Simulation summary

## orthorhombic Ba-Sr compound BaSr (Pmmn)
r2SCAN results
V/N: 61 Å3/atom

## BeMg3S4 (I-42m)
HSE06 results
computed minimum direct band gap: 4.534 eV

## Ca2ZrPbO6 (R3)
r2SCAN results
remark: doubtful
hole effective mass (harmonic mean over directions): 2.376 m_e

## cubic Sc-Zr-Ru-Ir compound ScZrRuIr (F-43m)
HSE06 results
electronic DOS in a window of about ±0.2 eV centered on the Fermi energy: 0.155 states/eV per atom
Voigt–Reuss–Hill shear modulus: 102.9 GPa
Hill-averaged Young's modulus: 262.0 GPa
C11: 354.2 GPa
C12: 110.8 GPa
C44: 92.02 GPa

## tetragonal Fr2AuScBr2Cl4 (I4/mmm)
PBEsol results
minimum optical phonon frequency ω_min at the Γ point (imaginary modes negative): -27.95 cm^-1
average high-frequency dielectric constant: 3.876
direction-averaged n(0): 1.969
optical birefringence (extraordinary minus ordinary): 0.206

## VPt2S5Se (P3m1)
LAK results
remark: doubtful: it includes the strain energy of another functional's geometry
ΔEf: -0.6 eV atom⁻¹

## tetragonal CaZnAsF (P4/nmm)
PBEsol results
remark: doubtful
static dielectric constant: 21

## cubic Mg-La-Zn-In compound MgLaZnIn (F-43m)
PBEsol results
Voigt–Reuss–Hill shear modulus: 21.84 GPa
Hill-averaged Young's modulus: 57.82 GPa
C11: 81.82 GPa
C12: 40.98 GPa
C44: 22.85 GPa
isotropic Poisson ratio (VRH): 0.324

## tetragonal Sr-Au-Al compound SrAuAl3 (I4mm)
PBEsol results
ρ0 × λ (∥ c): 15.13 10⁻¹⁶ Ω m²
isotropic Poisson ratio (VRH): 0.273
aggregate compressional wave velocity VP: 4.673 km/s
shear sound speed (polycrystalline): 2.612 km/s
Debye temperature (elastic): 313.7 K

## Ba2HfSe4 (I4/mmm), +1% biaxial strain in the (001) plane
HSE06 results
V/N: 32 Å3/atom

## AsP5 (Cm)
rev-vdW-DF2 results
remark: without LO-TO splitting
highest optical phonon frequency at Γ: 453 cm^-1

## hexagonal disodium peroxide (NaO) (P63/mmc), at p = 3 GPa
mBEEF results
computed bandgap energy: 2.7 eV

## orthorhombic W-Ta compound WTa3 (Cmmm)
EAM (force field) results
remark: without LO-TO splitting
highest optical phonon frequency at Γ: 187 cm^-1

## orthorhombic magnesium mercury telluride (MgHg2Te3) (Imm2)
HSE06 results
computed minimum direct band gap: 0.942 eV

## orthorhombic silver antimonide (Ag3Sb) (Pmmn), +1.5% isotropic strain within the (010) plane
HISS+SOC results
electronic DOS in a window of about ±0.2 eV centered on the Fermi energy: 0.111 states/eV per atom
elastic strain energy: 2.724 meV atom⁻¹
⟨σ∥⟩ (tension positive): 1.479 GPa

## monoclinic CaNi4S4O4 (C2/m)
PET-OMat-S (machine-learned potential) results
remark: doubtful: it relaxed to a cell whose proportions differ from the given one's by over 8%
V/N: 15 Å3/atom

## monoclinic In3AlP2Sb2 (Cm)
PBEsol results
remark: doubtful: the gap is so narrow that the bands may be crossed or inverted
computed minimum direct band gap: 0.126 eV

## trigonal magnesium mercury sulfide (Mg5Hg3S8) (P3m1)
r2SCAN results
effective mass of electrons: 0.20 m_e

## Au3SnSb2 (I4/mmm)
PET-OMat-S (machine-learned potential) results
V/N: 24 Å3/atom

## vacancy-ordered double perovskite Cs2ZrBr6 (Fm-3m)
TM results
V/N: 35 Å3/atom

## Fr2CsK3Br6 (C2/m)
r2SCAN results
V/N: 43 Å3/atom

## orthorhombic vanadium ruthenium oxide (VRu3O8) (Immm)
GFN1-xTB (tight binding) results
V/N: 10 Å3/atom

## monoclinic barium strontium lead telluride (BaSrPb4Te6) (C2/m), -3.6% [010] uniaxial strain, lateral dimensions fixed
HISS+SOC results
remark: doubtful: the step to a band edge, which was taken from another method's bands, may not hold here
computed bandgap energy: 1.0 eV

## HgMoO4 (C2/c), +1.6% uniaxial strain along [100]
HSE06+BSE results
binding energy of the lowest Q = 0 exciton: 0.572 eV
refractive index at λ = 589 nm from the Bethe–Salpeter equation: 2.412